DFT results

LaMgNi2Ga2 in #164
functional: DFT (PBEsol)
lowest ω_opt(Γ) (< 0 if imaginary): 83.24 cm-1

Cs3H2Br in P-3m1
functional: DD-RSH-CAM
calculated bandgap: 5.37 eV